Computed values

When gaseous Zn(SiMe3)2 (name: bis(trimethylsilyl)zinc) is calculated with binary-encounter-Bethe (BEB) theory on G0W0 levels//ωB97X-D3(BJ) (remark: not checked against measurements), the total electron-impact ionization cross section at 50 eV is 29.8 Å², the total electron-impact ionization cross section at 70 eV is 30.8 Å², the total electron-impact ionization cross section at 100 eV is 29.4 Å², the total electron-impact ionization cross section at 200 eV is 23.0 Å², the total electron-impact ionization cross section at 500 eV is 13.5 Å² and the total electron-impact ionization cross section at 1000 eV is 8.25 Å².
When the reaction SnH4(g) → SnH3* + H* (dissociative adsorption) at the two atoms of one dimer (bare Ge and bare Ge) on adsorbate-free Ge(001)-(2×1) (2.56 nm² cell) is calculated with transition-state theory on r2SCAN+rVV10 (remark: this method missed its lab check on barriers; a barrierless path may exist), the log10 of the rate of crossing the barrier in s⁻¹ (from the gas at 1 Torr, per free site, 500 °C) is 4.4, the log10 of the rate constant of crossing the barrier in s⁻¹ (from the adsorbed state, 300 °C) is 10.8, the log10 of the rate constant of crossing the barrier in s⁻¹ (from the adsorbed state, 400 °C) is 11.0 and the log10 of the rate constant of crossing the barrier in s⁻¹ (from the adsorbed state, 500 °C) is 11.1.
When an O atom (bonded to 3 Ga; 3.42 Å from the defect) at an O vacancy holding one H (charge +1; as H on metal; the missing O was bonded to 3 Ga; nearest metals Ga at 2.0 Å, Ga at 2.0 Å, Ga at 2.2 Å, Ga at 3.1 Å and Ga at 3.3 Å) in amorphous Ga2O3 is calculated with r2SCAN (remark: such values missed their lab check; a learned potential made the glass), the quadrupole coupling C_Q of ¹⁷O is 5.02 MHz and the field-gradient asymmetry η is 0.47.
We ran r2SCAN+rVV10 on the reaction Si-O + HCl → Si-Cl + H-O of one molecule with one Si-O bond in low-density amorphous SiO$_2$ (at one 1.62 Å bond picked for a low transition state, with the attacked Si bonded to 4 O, and the leaving O to 2 Si at an angle of 129° to the bond) (remark: this method missed its lab check on reaction energies; the glass is a bond-switching model; the attacked bond doesn't fully break) and found that its reaction energy (from the free gas and the empty glass, negative if favourable) is 0.47 eV.
We ran HSE06 on Si dangling bond back-bonded to three Si atoms, plus added OH, near the HfSiO$_4$/Si(001) interface (0.6 Å into the Si from interface 2, the lower (001) face of Si against HfSiO4) (remark: one site in one model; the site was built around H, so may be tight; a lower structure may be missing; its depth differs with its charge; not checked against measurements) and found that its passivation reaction energy (negative if exothermic) exchanging atoms with O2 molecules and H2 molecules (Fermi level at mid-gap of Si) is -4.32 eV and its passivation reaction energy (negative if exothermic) from H2O, releasing 1/2 H2 (Fermi level at mid-gap of Si) is -1.71 eV.
When the Zn-N pair (ZnCu–NO) in cuprite Cu$_2$O (charge 0, atom: Cu with 1 N at 1.82 Å and 1 O at 1.86 Å, 1.8 Å from the defect) is calculated with PBEsol ΔSCF on r2SCAN geometries (remark: such values missed their lab check, which had only other elements), the core-level Cu 2p binding-energy shift (relative to the perfect crystal) is -0.01 eV.
When substitutional Pd on the Zr site (PdZr) in monoclinic ZrO$_2$ (P2$_1$/c) (charge +1, spin 1/2, about C1 symmetry, nucleus: Pd with 6 O at 1.94 to 2.11 Å, part of the defect, 2.0 Å from the atom with the most spin) is calculated with PBEsol on HSE06 geometries (remark: transition-metal guests' couplings missed their lab check; a lower, rearranged state exists; the orbital term is left out, and may be large), the axial ¹⁰⁵Pd hyperfine coupling b (A∥ = a + 2b) is 10.2 MHz.
When the band of the antisymmetric deformation of CH3 bonded to C (4 modes per cell) at the reacting site after the step Ru(dmbd)(CO)3 → Ru(dmbd)(CO)2* + CO* (dmbd = 2,3-dimethylbutadiene) on bare molybdenum (110) substrate (1.1 nm² cell) is calculated with r2SCAN+rVV10 (remark: not checked against measurements; the product may have lower forms), the infrared intensity (per cell, field normal to the surface) is 9.0 km/mol.
We ran PW6B95-D3(BJ)//ωB97X-D3(BJ) on the protonolysis reaction Al(CH$_3$)$_2$Cl(g) + PH$_3$(g) → Al(CH$_3$)$_2$(PH$_2$)(g) + HCl(g) (remark: the same calculation in ωB97M-V missed its lab check on activation energies; the saddle lies below the separated products) and found that its activation enthalpy at 298 K (from separated reactants, singlet path) is 100.2 kJ/mol.
When wurtzite ZnO doped with Si (4.17% of cation sites), charge-compensated by cation vacancies (4.17% of cation sites) (stress-free, one quasi-random Zn44Si2O48 cell, lowest unconstrained path found for polarization reversal in 48 formula units) is calculated with r2SCAN (remark: not checked against measurements), the switching barrier is 36.2 meV per formula unit.
We ran PBE0-D3(BJ)//ωB97X-D3(BJ) on an intermediate of the gas-phase ligand exchange Sc(N(CH3)2)3 + Zn(C2H5)2 → Sc(N(CH3)2)2(C2H5) + Zn(N(CH3)2)(C2H5) (singlet, with both the old and the new bonds) (remark: not checked against measurements) and found that its enthalpy at 298 K relative to the separated reactants is -111.9 kJ/mol.
When an ordered monolayer of the phosphonic acid C10H6F17O3P (R-PO(OH)2 → RPO3H* + ½ H2, R = 1H,1H,2H,2H-perfluorodecyl) on bare Ir(111) (2.62 molecules per nm², 1 per cell) is calculated with rev-vdW-DF2 (remark: this kind of calculation missed its lab check), the monolayer thickness (from the uncoated surface's top atom to the molecules', not counting H) is 12.6 Å.